Simulation summary

OH-terminated amorphous HfO2 (6.7 OH nm⁻²), tetrakis(dimethylamido)hafnium adsorbed on a full inhibitor layer of benzotriazole (bound by benzotriazole + OH* → C6H4N3* + H2O; 4.2 per nm²), lateral cell area: 1.19 nm² / transition-state theory on HSE06-D3(BJ)//r2SCAN+rVV10 (remark: not checked against measurements; one patch of a glass that a learned potential made; with estimated vibrations) / activation energy for molecular desorption from the Arrhenius equation at 250 °C: 0.73 eV / log10 of the molecular desorption rate constant in s⁻¹ at 150 °C: 10.3 / log10 of the molecular desorption rate constant in s⁻¹ at 250 °C: 12.0